First-principles data

At the ωB97M-V/SMD//B3LYP-D4 level, the Sn–N hydrolysis step in wet etching of surface-oxidized tin nitride by aqueous acid (H3O⁺ on the SnF3-NHSn(OH)3 cluster) (3 more waters included explicitly, 1 mol dm⁻³ etchant, proceeds by hydrolysis) (remark: this method missed its lab check; the metal has fewer neighbors than in many solids, so may react far more easily than its film; the metal may hold too few waters; ωB97M-V's barriers on metals are below measured ones; forms with a further bridge, which can be much lower, were left out) shows a gas-phase electronic energy component of the Gibbs free energy of activation at 25 °C of 148.6 kJ mol⁻¹, a continuum solvation component of the Gibbs free energy barrier at 25 °C of -57.7 kJ mol⁻¹, a zero-point vibrational energy (ZPVE) contribution to the Gibbs energy of activation at 25 °C of -1.7 kJ mol⁻¹, a thermal enthalpy part of the Gibbs energy barrier at 25 °C of -0.4 kJ mol⁻¹ and a −TΔS contribution to ΔG‡ at 25 °C of 0.7 kJ mol⁻¹.

According to HSE06-D3(BJ)//r²SCAN+rVV10, the reaction WF5* → WF4* + F* (further dissociation; following WF6 → WF5* + F*; the grafted W is bonded to three O of the surface) on bare α-Al2O3(0001) (1.37 nm² cell) (remark: not checked against measurements; the starting surface has a lower form) has a reaction energy of -0.45 eV and a ΔEr to the product at the lowest-energy site found of -1.17 eV.

At the r²SCAN ΔSCF on r²SCAN+rVV10 geometries level, a surface Rh atom (bonded to 9 Rh, and to Si of the adsorbate; 0.1 Å above the adsorbate-free surface's top heavy atom; one of 2 alike) beside reacted SiH2 (split into SiH (on Rh) and H (on Rh)) on bare Rh(111) slab (areal coverage of 1.01 per square nanometer) (remark: its lab check passed, but had no case like this; other products may be lower) shows a Rh 3d5/2 BE (vs. EF, one-point calibration to experiment) of 306.96 eV, a Rh 3d5/2 core-level shift with respect to the substrate line of -0.26 eV, an initial-state contribution to the Rh 3d5/2 core-level shift relative to the substrate peak of -0.45 eV and a final-state contribution to the Rh 3d5/2 core-level shift relative to the substrate peak of 0.19 eV.

According to HISS, substitutional oxygen on the carbon site in the vicinity of the polar-face 4H-SiC/SiO2 interface (depth 6.2 Å in 4H-SiC from interface 2, C-face (000-1) 4H-SiC/SiO2, 4-fold Si-coordinated site) (remark: one site in one model; the same calculation in HSE06 missed its lab check) has an effective correlation energy U_eff at charge state +1 of 0.39 eV.

According to r²SCAN, an O atom (bonded to 3 In and 1 Ga; to 3 In without the defect; 3.36 Å from the defect) at interstitial H (charge -1; as a hydroxyl; nearest metals Zn at 2.6 Å, Zn at 2.7 Å, In at 3.0 Å, Ga at 3.5 Å and In at 3.8 Å) in low-density amorphous InGaZnO4 (4.75 g/cm³) (remark: such values missed their lab check; a learned potential made the glass; the structure isn't a minimum in HSE06; metals trap two of the electrons, and in HSE06 such forms are almost never as stable as charge +1; includes a lasting rearrangement of the glass) has a ¹⁷O C_Q of 4.78 MHz and a quadrupole asymmetry parameter η of 0.31.

At the r²SCAN+rVV10//rev-vdW-DF2 level, HCOO on the Ru(0001) surface at a 2,4-dimethylpentadienyl precoverage of 1.3 nm⁻² (1.59 nm² cell, dmpd: 2,4-dimethylpentadienyl) (remark: the same calculation in rev-vdW-DF2 missed its lab check on clean surfaces; the clean surface's cell may differ in width) shows a shift in adsorption energy vs. the clean surface (positive if weaker) of -0.09 eV.

According to harmonic transition-state theory on r²SCAN+rVV10//rev-vdW-DF2, SiH3CH3* → SiH2CH3* + H* on Ni/Si-terminated NiSi(111) with 1.9 EtCp/nm² preadsorbed (periodic surface cell of 1.54 square nanometres) (remark: the same calculation in rev-vdW-DF2 missed its lab check on clean surfaces' barriers; any barrier to entering the layer is left out; no saddle was found on the path) has a log10 of the unblocked reaction probability per gas-surface encounter at 300 °C (no blocking by the layer) of -0.1.

At the r²SCAN+rVV10 level, the ligand transfer F* + Hacac → acac* + HF, which hands acac to a top Ga atom (originally bonded to 6 F) on sixfold-coordinated site on GaF3(01-12) (in-plane supercell area: 2.01 nm2) (remark: not checked against measurements) shows a binding energy of the reactant on the surface before reaction (negative if bound) of -2.27 eV and a reaction energy at infinite separation of both reactants and products of -1.23 eV.

According to r²SCAN, an O atom (bonded to 4 In; to 3 In without the defect; 3.66 Å from the defect) at interstitial H (charge -1; as a hydroxyl; nearest metals In at 2.4 Å, In at 2.7 Å, In at 2.8 Å, In at 2.8 Å and Zn at 3.2 Å) in amorphous InZnO_x (In/Zn = 5/1) (remark: such values missed their lab check; a learned potential made the glass; it may ionize in a larger cell; metals trap two of the electrons, and in HSE06 such forms are almost never as stable as charge +1; includes a lasting rearrangement of the glass) has a ¹⁷O C_Q of -0.92 MHz and a quadrupole asymmetry parameter η of 0.80.

According to HSE06 on r²SCAN+rVV10 geometries, antipolar orthorhombic (Pbca) HfO2 with Gd on 12.5% of the cation sites and compensating vacancies on 3.12% of the O sites (clamped to the polar phase's (001) plane at -2% biaxial strain, in its own lowest orientation, one quasi-random Hf28Gd4O62 cell) (remark: not checked against measurements; 4f levels left out) has an offset of the highest occupied level from that of the polar Pca2_1 film, aligned at the anions of -0.14 eV and a conduction-band offset relative to the polar Pca21 film (anion-aligned) of -0.15 eV.

According to r²SCAN+rVV10, monoclinic Hf0.25Zr0.75O2, space group P21/c, with Ti substituted on 3.12% of the cation sublattice (cell and ions relaxed to zero stress, single Zr24Hf7TiO64 SQS cell) has an effective coordination number around Ti of 5.8, an average bond length of Ti of 2.015 Å, an effective coordination number around Zr of 6.7, an average bond length of Zr of 2.140 Å, an effective coordination number around Hf of 6.8 and an average bond length of Hf of 2.129 Å.

According to HSE, strontium incorporated on the gallium sublattice in beta-Ga2O3 (charge +1, spin 1, on the Ga site with 6 O at a mean 2.00 Å, about Cs symmetry, nucleus: Ga with 4 O at 1.82 to 1.87 Å, 2.9 Å from the atom with the most spin, mean of 2 alike) (remark: a lower, rearranged state exists; the isotropic part lacks core polarization) has a gallium-69 hyperfine parameter along the principal axis of weakest coupling of -17.6 MHz, an intermediate-magnitude principal value of the ⁶⁹Ga hyperfine tensor of -18.1 MHz and a largest-magnitude principal value of the ⁶⁹Ga hyperfine tensor of -19.0 MHz.